a-Ga-Zn-O (cation ratio Ga:Zn = 2:1), O atom (bonded to 2 Ga and 1 Zn; 3.28 Å from the defect) at interstitial H (charge -1; as a hydroxyl; nearest metals Ga at 2.3 Å, Zn at 2.4 Å, Ga at 2.5 Å, Ga at 2.5 Å and Zn at 2.7 Å) by HSE06 on r2SCAN geometries (remark: such values missed their lab check; a learned potential made the glass; metals trap two of the electrons; includes a lasting rearrangement of the glass) => electric quadrupole coupling constant C_Q of the O-17 nucleus 6.04 MHz
monoclinic HfO2(-111) fluorinated to 18.3 F atoms/nm², C atom (bonded to 3 H and C; one of 4 alike) of intact adsorbed SiH3(NiPr2), coverage 0.76 per nm² by r2SCAN on r2SCAN+rVV10 geometries (remark: the surface is metastable, as it has a lower form; a bond of the surface opens) => initial-state Bader charge of C (no core hole) 0.00 e, final-state Bader charge of C, including the core-hole charge -1.09 e, number of electrons gained by the adsorbate on core-hole formation from Bader analysis, which overestimates the charge transfer 0.07, max–min spread in initial-state C 1s chemical shifts among like atoms 0.27 eV
the product complex of the gas-phase ligand exchange RuOF4 + TiCl4 → RuOClF3 + TiCl3F, singlet by ωB97M-V//ωB97X-D3(BJ) (remark: not checked against measurements) => ΔH(298 K) relative to separated reactants -74.5 kJ mol⁻¹
ZrB2 (zirconium boride) in P6/mmm, Ti_i diffusion by r2SCAN (remark: not checked against measurements; may not be converged with the cell's size; a lower path may be missing) => highest saddle-point energy along the Ti diffusion path relative to bulk Ti 11.87 eV
N in a subsurface interstitial site below the Si-terminated (021) surface of C49-TiSi2, axes a < c < b, the most weakly bound atom of an adsorbed layer of 9.8 N atoms/nm² (8 per cell), with the others left on the surface, most stable site 2.37 to 4.73 Å deep by BEEF-vdW on rescaled rev-vdW-DF2 geometries (remark: the same calculation in rev-vdW-DF2 missed its lab check on pure metals; the real surface would probably be partly covered by its own adatoms; the layer reconstructs the surface, and other reconstructions may be lower; reference state: metastable, as a structure with one of the layer's atoms under the surface lies lower) => relative energy (on-surface nitrogen taken as zero) 1.55 eV
P21/c HfO2 with C substituting on 3.12% of anion sites, charge-balanced by O vacancies at 3.12% site concentration, stress-free, Hf32C2O60 cell by r2SCAN => εr^S (static, mean) 17.6, minimum principal static dielectric constant (clamped, constant strain) 15.3, middle principal static relative permittivity at fixed strain 18.5, largest principal static relative permittivity ε^S 18.9
single silver adatom at an A-type step, with its square microfacet, on Pt(111) by transition-state theory on RPBE with PBEsol's prefactor (remark: the same calculation in r2SCAN+rVV10 missed its lab check on barriers) => Γ_edge per path for hops along the step foot at 25 °C 2.8e+07 s⁻¹, Γ_edge per path for hops along the step foot at 100 °C 2.9e+08 s⁻¹, Γ_edge per path for hops along the step foot at 250 °C 4.3e+09 s⁻¹, Γ_edge per path for hops along the step foot at 400 °C 1.9e+10 s⁻¹
bare Rh(111) surface, ordered monolayer of the phosphonic acid C11H25O4P (R-PO(OH)2 → RPO3H* + ½ H2, R = 11-hydroxyundecyl), 4.6 molecules per nm², 2 per cell by r2SCAN+rVV10 on rev-vdW-DF2 geometries (remark: not checked against measurements) => monolayer formation energy per molecule from the uncoated substrate and the vapor (negative values favorable) -2.69 eV, bare-substrate work function 5.25 eV
O vacancy with Mg in place of Hf beside it near the interface of amorphous HfO2 on amorphous SiO2, 1.2 Å into the amorphous HfO2 from interface 1 by HSE06 (remark: one site in one model; one charge is only metastable; the glass itself may hold the carrier; a nearby site is lower; a lower state of another sort isn't counted; this method missed its lab check) => trap energy ET − EV for the +1/0 transition, with respect to the a-HfO2 valence band -0.11 eV
clean (0001) facet of hexagonal La2O3, band of the symmetric Mo-O stretch of O bonded to La and Mo (one mode per cell) at the reacting site after the step MoO2Cl2 → MoO2Cl* + Cl*, 1.2 nm² cell by PBEsol (remark: not checked against measurements; the product may have lower forms; rough, from few k-points) => IIR per cell (in-plane, x + y) 13 km/mol
bixbyite diindium trioxide, zinc replacing indium next to zinc replacing indium (Zn_In–Zn_In), charge -1, spin 1/2, on the In site with 6 O at a mean 2.18 Å and the In site with 6 O at a mean 2.19 Å, about C1 symmetry, nucleus: In with 6 O at 2.14 to 2.25 Å, 2.25 Å from the atom with the most spin by HSE06 (remark: this charge is never the stable one) => e²Qq/h of ¹¹⁵In -60.0 MHz, asymmetry parameter η 0.84, spin-up minus spin-down electron count in the atom's Voronoi cell -0.009 electrons, s contribution to the site's PAW-sphere spin magnetisation -0.007 electrons, integrated p spin density inside the atomic PAW sphere -0.007 electrons, atomic d spin population ρd (PAW sphere) 0.002 electrons
CH3CHOH adsorbed on Mo(110) precovered with 1.1 PhMe per nm², 1.75 nm² cell by rev-vdW-DF2 => net atoms-in-molecules (AIM) charge of the adsorbate -0.54 e, work function change upon adsorption, ΔΦ -0.21 eV, maximum harmonic vibrational wavenumber of the adsorbate 3467 cm-1
baddeleyite (zirconium(IV) oxide), platinum replacing zirconium (Pt_Zr), charge -3, spin 1/2, about C1 symmetry, nucleus: Zr with 7 O at 2.08 to 2.31 Å and 1 Pt at 2.79 Å, 2.79 Å from the atom with the most spin by r2SCAN on HSE06 geometries (remark: this charge is never the stable one) => spin-up minus spin-down electron count in the atom's Voronoi cell 0.006 electrons
0.25 ML O(hcp)/Ru(0001)-(2×2), O atom (in C12H9Co2O6; bonded to C, and to Ru of the surface; O-C 1.24 Å, O-surface Ru 2.19 Å; one of 2 alike) of reacted dicobalt hexacarbonyl tert-butylacetylene (split into C12H9Co2O6 (on O and Ru) and H (on Ru)), coverage 0.57 per nm² by r2SCAN ΔSCF on r2SCAN+rVV10 geometries (remark: not checked against measurements; other products may be lower) => ΔEB(O 1s) + Φ(adsorbate-free surface), relative to gaseous Co2(CO)6(HC≡CtBu), O bonded to C -3.45 eV, initial-state part of the O 1s shift (relative to O bonded to C in gaseous CCTBA, after adding the adsorbate-free surface's work function) -0.50 eV, final-state (screening) part of the O 1s shift (relative to O bonded to C in gaseous CCTBA, after adding the adsorbate-free surface's work function) -2.95 eV
Si (elemental silicon), bismuth at a substitutional site next to the silicon self-interstitial (Bi_Si–Si_i), net spin 0 μB at charge +1 and 1 μB at charge 0, in a metastable form at charge +1 by r2SCAN (remark: it has rearranged away from the named sites; this method missed its lab check) => (+1/0) level relative to the valence band maximum 0.09 eV, (+1/0) level's depth below the conduction band minimum 0.69 eV
non-crystalline In–Ga–Zn oxide with [In]:[Ga]:[Zn] = 1:3:6, In atom (bonded to 5 O; 3.18 Å from the defect) at interstitial H (charge -1; as a hydroxyl; nearest metals Zn at 2.5 Å, Zn at 2.6 Å, In at 2.7 Å, In at 2.8 Å and In at 3.1 Å) by HSE06 on r2SCAN geometries (remark: such values missed their lab check, which had only other elements; a learned potential made the glass; metals trap two of the electrons, and in HSE06 such forms are almost never as stable as charge +1) => ¹¹⁵In nuclear quadrupole coupling constant (C_Q) 183 MHz
a single Mn adatom on Pd(100) by transition-state theory on RPBE with PBEsol's prefactor (remark: the same calculation in r2SCAN+rVV10 missed its lab check on barriers; the slab's magnetism may be an artefact) => rate constant k_hop(25 °C) per path, easiest direction 1.8 s⁻¹, rate constant k_hop(100 °C) per path, easiest direction 550 s⁻¹, rate constant k_hop(250 °C) per path, easiest direction 360000 s⁻¹, rate constant k_hop(400 °C) per path, easiest direction 1.3e+07 s⁻¹
alpha-quartz silicon(IV) oxide in P3221, arsenic replacing silicon next to zirconium replacing silicon (As_Si–Zr_Si), net spin 1 μB at charge 0 and 0 μB at charge -1 by HISS (remark: one charge is never the lowest (negative U)) => configuration-coordinate difference ΔQ between the q = 0 and q = -1 equilibrium geometries 6.21 amu^½ Å, largest atom displacement on changing charge state, 0/-1 0.33 Å
Sb2 cluster adsorbed on clean NiAl(110), unreacted with the surface by r2SCAN+rVV10 (remark: this method missed its lab check) => energy of the heaped or upright form relative to the flat-lying form 2.84 eV
a-Ga-Zn-O (cation ratio Ga:Zn = 1:1), O atom (bonded to 2 Ga and 1 Zn; 3.24 Å from the defect) at interstitial H (charge +1; as a hydroxyl; nearest metals Ga at 2.4 Å, Ga at 2.5 Å, Ga at 2.6 Å, Zn at 2.9 Å and Zn at 3.1 Å) by LAK on r2SCAN geometries (remark: such values missed their lab check; a learned potential made the glass; includes a lasting rearrangement of the glass) => electric quadrupole coupling constant C_Q of the O-17 nucleus 5.02 MHz
polar orthorhombic (Pca21) Hf0.5Zr0.5O2 with Sn on 6.25% of the cation sites, (111) film at -2% biaxial strain, one quasi-random Hf15Zr15Sn2O64 cell, uniform polarization reversal through the tetragonal structure by LDA (remark: not checked against measurements) => energy barrier to polarisation reversal, ΔEb 44.8 meV per formula unit, energy offset of the reversed-polarization state from the starting state, without dopant migration -1.3 meV per formula unit, Ps along c (ΔP/2) 59.4 μC cm⁻²
freestanding Hf0.5Zr0.5O2 membrane with (100) faces and 6 cation layers, derived from the polar oIII polymorph (Pca2_1), polar axis c, Hf and Zr in alternate planes, 1×2 cell, bare, doped with 1 Ta for Hf and 1 N for O per 51 Å² cell, dopants in the middle layers by one-shot HSE06 on r2SCAN+rVV10 orbitals and geometries (remark: not checked against measurements; the doped film is only metastable; the k-mesh can miss a band edge) => ionisation energy at the face with the higher vacuum level before doping 8.26 eV, ionisation energy at the face with the lower vacuum level before doping 8.16 eV, electron affinity on the side that had the higher vacuum level in the undoped film 3.15 eV, EA at the face with the lower vacuum level prior to doping 3.06 eV, calculated energy gap (counting any surface states) 5.10 eV
the reaction P(CH3)2* → PCH3* + CH3* on Al/Cu-terminated θ-CuAl2(101) by r2SCAN+rVV10//rev-vdW-DF2 (remark: the same calculation in rev-vdW-DF2 missed its lab check; the surface itself rearranges) => transition-state energy relative to the adsorbed reactant 1.66 eV
Si–Si bond rupture in aqueous medium with F⁻ as the etching species (silicon represented by the cluster SiF3–Si(OH)3), 3 further explicit waters, etchant at 1 mol/L, associative path by r2SCAN-D4/SMD//B3LYP-D4 (remark: this method missed its lab check) => ΔG_TS1 relative to the sum of the isolated reactants (Si–F bond making, T = 25 °C) -5.3 kJ mol⁻¹, relative free energy ΔG of the adduct IM1 at 25 °C (separated reactants taken as zero) -39.7 kJ mol⁻¹, ΔG(separated reactants → TS2) for Si–O bond formation with transfer of H at 25 °C 26.5 kJ mol⁻¹, G(INT2, adduct) − G(separated reactants) at 25 °C 23.3 kJ mol⁻¹, Gibbs free energy of TS3 relative to separated reactants (Si–Si cleavage, 25 °C) 66.3 kJ mol⁻¹, relative Gibbs energy of IM3 at 25 °C (bond broken, new group bound to the center, separated reactants = 0) 38.0 kJ mol⁻¹
oxygen vacancy with incorporated sulfur near the interface between amorphous Al2O3 and the amorphous InGa3Zn2O8 beneath it, 0.3 Å into the amorphous InGa3Zn2O8 from interface 1 by HISS (remark: one site in one model; the passivant doesn't stay bonded at the defect; includes a wider rearrangement of the stack; an unsure charge correction; its depth differs with its charge; the same calculation in HSE06 missed its lab check) => trap energy ET − EV for the +6/0 transition, with respect to the a-InGa3Zn2O8 valence band 2.58 eV
gas-phase ion-pair formation e⁻ + Hf(NMe2)3(OSiH3) → Hf(NMe2)3⁺ + SiH3O⁻ + e⁻ by B2GP-PLYP-D3(BJ)//ωB97X-D3(BJ) (remark: not checked against measurements) => reaction threshold energy from thermochemistry at 0 K 8.28 eV
isolated Rh adatom at a close-packed step edge of Ag(100) by transition-state theory on r2SCAN+rVV10 (remark: this method missed its lab check on barriers; the adatom is metastable, as it's lower once it enters or rearranges the surface) => Γ_edge per path for hops along the step foot at 25 °C 7900 s⁻¹, Γ_edge per path for hops along the step foot at 100 °C 440000 s⁻¹, Γ_edge per path for hops along the step foot at 250 °C 4.4e+07 s⁻¹, Γ_edge per path for hops along the step foot at 400 °C 5.6e+08 s⁻¹
bare AlN(10-10), ordered monolayer of the alcohol C8H18O (R-OH → RO* + H*, R = octyl, H* on a surface anion) by BEEF-vdW on rev-vdW-DF2 geometries (remark: this kind of calculation missed its lab check) => molecular areal density of lowest energy per molecule (candidates 2.59, 3.24 and 4.32) 3.24 molecules/nm²
molecular O2 trapped interstitially in an amorphous In/Ga/Zn oxide, In:Ga:Zn = 2:1:3, Fermi level at the conduction band minimum, against O2 gas by r2SCAN (remark: a learned potential made the glass; not checked against measurements, and a related check on crystals missed; without dispersion) => standard deviation of the defect formation energy over void-adjacent sites (q = 0) 0.48 eV, standard deviation of the defect formation energy over void-adjacent sites (q = -1) 0.34 eV
O vacancy near the interface of HfO2/SiO2 on Si(001) (model 2), 2.0 Å into the amorphous HfO2 from interface 3, the second interface of SiO2 with HfO2, at a site bonded to 3 Hf by HSE06 (remark: one site in one model; shallow levels aren't counted; the defect moves or rebonds away from this site; a lower structure may be missing) => stable defect charge state q from VBM to CBM of Si 2 e
reactant complex of the gas-phase protolysis Mo((CH3)3CN)2Cl2 + N2H4 → Mo((CH3)3CN)2(NH2NH)Cl + HCl, singlet by r2SCAN-D4//ωB97X-D3(BJ) (remark: not checked against measurements) => ΔH(298 K) relative to separated reactants -76.8 kJ mol⁻¹
single Ni atom adsorbed on monolayer 1T-HfSe2 by rev-vdW-DF2 (remark: the same calculation in r2SCAN+rVV10 missed its lab check on barriers) => activation energy for adatom hopping along the easiest direction 0.888 eV